First-principles data

Task: estimate the PET-OMAD-S (machine-learned potential) result for SrVNO2 [P4mm, tetragonal].
Answer: cell volume per atom 12.0 Å^3/atom

Task: estimate the DFT (LDA) result for RbMgSb [P4/nmm, tetragonal] (under 1 GPa) (remark: without LO-TO splitting).
Answer: highest Γ-point phonon frequency 271 cm-1